| formula | space group | system | method | remark | electron band mass [mₑ] |
|---|---|---|---|---|---|
| AlGaInAs₃ | Pm, No. 6 | 1 + 1 superlattice | revPBE | - | 0.04 |
| Zn2SeS | P3m1 | 2 + 2 superlattice | AM05 | - | 0.14 |
| ordered Sn₀.₅Si₀.₅C | P6₃mc, No. 186 | - | PBEsol+D3(BJ) | - | 0.31 |
| Al3AsSb2 | P3m1 | - | revPBE+D3(BJ) | - | 0.09 |
| ordered CsCaBr₁.₅Cl₁.₅ | P3̄m1, No. 164 | 2 + 2 superlattice | DFT (PBE) | - | 0.52 |
| SiGeS4 | Pccm | 1 + 1 superlattice | r²SCAN+rVV10 | - | 0.83 |
| ordered NaGa₀.₅Al₀.₅O₂ | P3̄m1, No. 164 | - | DFT (PBE) | - | 0.28 |
| rhombohedral NbLiO₃ | R3c, No. 161 | - | GLLB-SC | doubtful | 1.28 |
| CuAu-ordered Al₀.₅Ga₀.₅N | P4̄m2, No. 115 | 1 + 1 superlattice | DFT (PBE) | - | 0.24 |
| ordered AgTa₀.₅Nb₀.₅O₃ | R32, No. 155 | 2 + 2 superlattice | LAK | - | 0.51 |
| PtNiZr₂Ge₂ | P4̄m2, No. 115 | 1 + 1 superlattice | mBJ | - | 0.78 |
| MgLiNaGeO₄ | C2/m, No. 12 | 2 + 2 superlattice | mBJ | - | 0.52 |
| ordered In₀.₅Al₀.₅P₀.₅Sb₀.₅ | P3m1, No. 156 | - | r2SCAN meta-GGA | - | 0.09 |
| ordered Al₀.₅Ga₀.₅P | P4̄m2, No. 115 | 2 + 2 superlattice | DFT (PBE) | doubtful | 0.36 |
| InScB₂O₆ | R32, No. 155 | 2 + 2 superlattice | DFT-LDA | - | 0.65 |
| HfCeO₄ | P4/nmm, No. 129 | 2 + 2 superlattice | DFT (PBEsol) | doubtful | 4.22 |
| SnHfBaSrO₆ | P4mm, No. 99 | 1 + 1 superlattice | MS2 | - | 0.33 |
| BiLiO₃ | R3̄c, No. 167 | - | PW91 | - | 0.54 |
| InCsCl₃ | Fm3̄m, No. 225 | - | SCAN | - | 0.34 |
| ZnGeAsP | I2₁2₁2₁, No. 24 | 1 + 1 superlattice | DFT (PBE) | - | 0.04 |
| InAlSc₄N₆ | Pmmm, No. 47 | 1 + 1 superlattice | WC | doubtful | 0.37 |
| SnZrSe₂S₂ | P3m1, No. 156 | 2 + 2 superlattice | r2SCAN meta-GGA | - | 0.52 |
| Ga₃Al₃P₄As₂ | Cm, No. 8 | 2 + 2 superlattice | PBEsol+D3 | - | 0.33 |
| ordered GeS₀.₂₅Se₀.₂₅Te₀.₅ | Pm, No. 6 | - | GLLB-SC | doubtful | 0.36 |